Simulation summary

r2SCAN on r2SCAN+rVV10 geometries gives substitutional W_Hf defect at the (100) 180° domain wall of Pca2_1 HfO<sub>2</sub> (with the tetragonal pattern reversed and the polar layers in register, charge +2, defect at (0, 0, 0) of the non-polar parent's cell, one defect per 51 Å² of wall, wall moving with oxygen crossing the cation plane) (remark: not checked against measurements; uncorrected for its images' field, which can attract the wall) an activation energy for the domain wall to step through the defect (easier direction) of 0.185 eV, an activation energy of the single wall step that crosses the defect, taken in the harder direction of 0.280 eV, a maximum cumulative energy rise as the domain wall passes the defect, easier direction of 0.250 eV and an overall migration barrier of the domain wall past the defect in the harder direction of 0.280 eV.